Computed values

We ran DFT-r2SCAN on N on O's site next to a vacancy of In in InGaZnO4 (P2/m) (Ga and Zn ordered in rows, charge +2, C1 symmetry, local vibrational mode: the highest of 3) (remark: its lab check passed, but had no case like this) and found that its ν_harm(¹⁵N) − ν_harm(¹⁴N) for isotopic substitution of the defect N is -22.4 1/cm. When the reaction [C6H6N]* + Hf(MeCp)2Me(OMe) → Me* + [C6H6N]Hf(MeCp)2(OMe) (Hf(MeCp)2Me(OMe) = methoxo(methyl)bis(methylcyclopentadienyl)hafnium) at a full inhibitor layer of aniline (bound by aniline + OH* → C6H6N* + H2O; 4.2 per nm²), less one molecule per cell, on OH-terminated amorphous HfO2 (6.7 OH nm⁻²) (1.19 nm² periodic slab, gas held at 10 Pa) is calculated with transition-state theory on r2SCAN+rVV10 (remark: not checked against measurements; one patch of a glass that a learned potential made; with estimated vibrations), the log10(A / s⁻¹) for the reaction from the adsorbed state at 250 °C is 10.8 and the log10 of the rate constant from the adsorbed state in s⁻¹ at 250 °C is -11.8. When a vacuum-separated ZrO2 (-101) slab containing 8 cation layers and constructed from the monoclinic structure (space group P21/c) (35 Å² surface cell, 5 H2O added to each of the top and bottom faces) is calculated with one-shot HSE06 on r2SCAN+rVV10 orbitals and geometries (remark: not checked against measurements; some molecules are loosely bound and turn easily; sensitive to the arrangement of H; the k-mesh can miss a band edge), the electron affinity (EA) based on the bulk conduction band edge, averaged over the top and bottom surfaces is 1.66 eV. We ran LDA on r2SCAN+rVV10 geometries on a free-standing (0001) film of 8 cation layers cut from α (corundum, R-3c) Al2O3 (indexed on a 4.8 × 4.8 × 13.0 Å cell, with 2 H2O taken up on each face per 20 Å² cell) (remark: not checked against measurements; some molecules are loosely bound and turn easily; sensitive to the arrangement of H) and found that its magnitude of the vacuum potential step across the slab is 0.00 eV.